DFT results

amorphous SiO2 with 4.1 F per nm², C atom (bonded to H, C and N; one of 2 alike) of intact adsorbed imidazole, coverage 0.69 per nm² | PBEsol ΔSCF on r2SCAN+rVV10 geometries (remark: not checked against measurements; one small patch, and a learned potential made the glass; the surface is metastable, as it has a lower form) | core-level C 1s binding-energy shift (relative to C bonded to H, C and N in gaseous imidazole, a mean over 2 such atoms): 1.01 eV